monoclinic ZrO₂, carbon-for-oxygen substitution, charge +3, spin 1/2, on the O site with 3 Zr at a mean 2.09 Å, about C1 symmetry, nucleus: Zr with 7 O at 2.09 to 2.23 Å, 2.92 Å from the atom with the most spin
functional: PBEsol on HSE06 geometries
quadrupole coupling eQVzz/h of ⁹¹Zr: 26.5 MHz
net spin on the atom (in its Voronoi cell): 0.012 electrons